Calculated properties

crystal  space group  case  method  remark  result
Hg2 P2 Se6  #15  -  r2SCAN+rVV10  -  atomic volume 27.2 Å³/atom
Hg1 S1 (110)  #214  -  r²SCAN  on (110), next to Hg and S  Ea(H₂(g) dissociative adsorption, r2SCAN) 1.14 eV; r2SCAN transition-state energy for H₂ dissociation 1.14 eV
Hg22 Mg8 Na1 Ru1 Se32  #35  -  r2SCAN+rVV10  -  mass per unit volume 6.72 g/cm³; formation energy ΔEcp relative to the most competing phases 85 meV/atom; E_coh 2.47 eV atom⁻¹
F8 Na1 O4 Rb4 V1 W1 (110)  #25  -  r2SCAN+rVV10  -  ionization potential (IP) 5.68 eV
Be5 Ru1  #216  -  r²SCAN  -  atomic volume 8.7 Å³/atom
C4 Sc1 Zr3  #139  -  r²SCAN  -  G-modulus 146 GPa; Young's modulus 356 GPa
Mg1 Ni4 Zr1  #216  -  r²SCAN  -  incompressibility 167 GPa
Ba4Zn5As4O3  Pmna  (201) surface  r²SCAN  -  surface energy per unit area 0.70 J/m²
CdZn2BeTe4  P-42m  -  r2SCAN+rVV10  -  incompressibility 51 GPa
Ba24 La1 O25  #87  -  r²SCAN  -  sulfurization energy using H₂S -1.55 eV per H₂S
Cl1 N47 W24  #1  -  r2SCANh  -  atomic volume 20.1 Å³/atom
Bi1 Mg16 O19 Sc1  #11  -  r2SCAN+U  -  ΔEf -2.96 eV atom⁻¹
Ge2 Ir2 K1 Zn1  #129  -  r2SCAN+rVV10  -  mass per unit volume 7.99 g/cm³; formation energy ΔEcp relative to the most competing phases 28 meV/atom; E_coh 4.62 eV atom⁻¹; density of states at the Fermi level 0.26 per eV per atom
As2 Co2 Se1 Te1 (010)  #4  spin-restricted  r2SCAN+rVV10  -  surface energy per unit area 1.15 J/m²
Cr1 Ge7 Ni8 O48 Te8  #5  -  r2SCAN+U  -  G-modulus 82 GPa; Young's modulus 210 GPa
Be4 O7 Te1  #186  -  the study of doping limits (r2SCAN, against HSE06's band edges)  -  p-type doping limit above the VBM 0.81 eV